| formula | space group | case | measured | theory | remark | result |
|---|---|---|---|---|---|---|
| SrHg | - | (110) film, about 8 Å thick | - | PBE+D3(BJ) | - | density of states N(E) averaged over approximately E$_{F}$ ± 0.2 eV 0.922 states/eV per atom |
| palladium gallium antimonide Pd$_{2}$GaSb | Pmn2$_{1}$ | - | - | r²SCAN | doubtful: it includes the strain energy of another functional's geometry | formation energy -0.51 eV per atom |
| Cr$_{2}$Tl intermetallic | I4/mmm | (1 0 0) face, 4.5 Å thick film | - | PBE | doubtful | density of states N(E) averaged over approximately E$_{F}$ ± 0.2 eV 0.974 states/eV per atom |
| CoNiGeSi | P21 | (100) surface, 13.7 Å film | - | PBE | - | mean nearest-neighbour distance 2.312 Å; film thickness t from the outermost nuclear positions 13.17 Å; closest atom–atom distance 2.207 Å |
| SnSiGe4C6 | Cm | - | - | PET-OMAD-S (machine-learned potential) | - | volume 12.3 Å3/atom |
| Ga$_{2}$SeS | P3m1 | nanosheet, thickness 1 layer | - | LDA | doubtful | ionisation energy 6.38 eV |
| LiLu$_{2}$Pt intermetallic | Fm$\bar{3}$m | (1 1 0) face, 4.8 Å thick film | - | PET-OMAD-S (machine-learned potential) | - | surface energy per unit area 1.12 J/m^2 |
| caesium hexafluoroarsenate(11$\bar{2}$0) | R$\bar{3}$ | 7.4 Å thick film | - | LDA | - | ionisation energy 9.58 eV |
| Si$_{2}$GeC | P$\bar{4}$m2 | - | - | LDA | doubtful: the cell and its end members may not have kept one structure | ΔE$_{mix}$ vs. F$\bar{4}$3m SiGe and F$\bar{4}$3m SiC 419.1 meV atom⁻¹ |
| niobium tungsten sulfide NbW$_{2}$S$_{6}$ | - | neutral sulfur on the tungsten site (SW) (site 1 of 2) in a sheet, vs. pure elements, 27 atoms/cell | - | r²SCAN | - | ΔE$_{f}$ 5.16 eV |
| BaCaTiNbO$_{6}$ | P4mm | - | - | PBE | - | volume 13.0 Å3/atom |
| GaSn | I-4m2 | (100) surface, 11.1 Å film | - | PBE | - | work function Φ 4.09 eV |
| NaTlGeF$_{6}$ | F$\bar{4}$3m | - | - | PBEsol | without LO-TO splitting | top zone-centre optical mode 609 cm-1 |
| MnOF | Pnma | nanosheet, thickness 1 layer | - | LDA | - | net magnetic moment μ 1.33 μB per atom |
| titanium tantalum oxide TiTaO$_{4}$ | Cmmm | - | - | RPBE | - | net magnetic moment μ 0.14 μB per atom |
| RuIr intermetallic | R$\bar{3}$m | (11$\bar{2}$0) face, 9.5 Å thick film | - | PBE | - | mean nearest-neighbour distance 2.629 Å; film thickness t from the outermost nuclear positions 7.896 Å; closest atom–atom distance 2.595 Å |
| titanium molybdenum silicide TiMoSi$_{4}$ | F222 | - | - | PBEsol | - | density of states N(E) averaged over approximately E$_{F}$ ± 0.2 eV 0.364 states/eV per atom |
| SSb2SeTe | R3m, No. 160 | nanosheet, 2 monolayers | - | MACE-MPA-0+D3(BJ) (machine-learned potential) | - | cleavage energy 0.49 J/m^2 |
| NbTi | Cmmm | - | - | r²SCAN | - | calculated bandgap 0.00 eV |
| chalcopyrite CdGeAs2 | I-42d | (110) surface, 6.4 Å film | - | r²SCAN | - | electron affinity χ 4.67 eV |
| magnesium cadmium zinc oxide MgCdZnO$_{3}$ | P3m1 | - | - | HSE06@PBE | - | calculated largest spacing between adjacent energy levels near the Fermi level 2.730 eV; calculated occupied-unoccupied gap 2.730 eV |
| CoSbS | P213 | Cl substituting for S, 1 in 16 | - | r²SCAN | - | substitution energy 1.03 eV |
| A15 Zr$_{3}$Sn | Pm$\bar{3}$n | yttrium substituting for zirconium (YZr), site fraction 1/24 | - | PBEsol | - | density of states N(E) averaged over approximately E$_{F}$ ± 0.4 eV 1.232 states/eV per atom |
| hexagonal close-packed zirconium(0001) | - | 7.7 Å thick film | - | PBEsol | - | density of states N(E) averaged over approximately E$_{F}$ ± 0.2 eV 1.667 states/eV per atom |
| TiSiC$_{2}$ | P3m1 | - | - | MS2 | doubtful: it includes the strain energy of another functional's geometry | formation energy -0.09 eV per atom |
| LiCdPtSn intermetallic | F$\bar{4}$3m | neutral tin on the platinum site (SnPt), 32-atom supercell | - | r²SCAN | - | density of states N(E) averaged over approximately E$_{F}$ ± 0.4 eV 0.244 states/eV per atom |
| CsRbLiInCl6 | R3m | - | - | PBEsol | - | electron band mass 0.70 m_0 |
| RbTl$_{2}$Bi intermetallic | I4/mmm | neutral rubidium vacancy (VRb), -0.8% biaxial strain in the (001) plane, 32-atom supercell | - | PBE | - | mean outward NN displacement Δr around the defect -0.318 Å; maximum host-atom displacement 0.318 Å |
| Co2NiSi6 | I4/mmm | - | - | LDA | - | density of states N(E) averaged over approximately E$_{F}$ ± 0.4 eV 0.258 states/eV per atom |
| hexagonal indium mononitride(10$\bar{1}$0) | - | 9.3 Å thick film | InN (P63mc): electron affinity = 5.8 eV (approximate) | HSE06 | - | electron affinity χ 4.73 eV |
| iron cobalt oxide Fe$_{2}$CoO$_{3}$ | - | (001)-cut slab, thickness of about 13 Å, with substitution of the outermost Fe by Sn | - | LDA | - | net magnetic moment μ 1.13 μB per atom |
| platinum telluride PtTe | R$\bar{3}$m | bromine substituting for tellurium (BrTe), site fraction 1/14 | - | MACE-MPA-0 (machine-learned potential) | doubtful: it includes the strain energy of another functional's geometry | substitution energy 0.46 eV |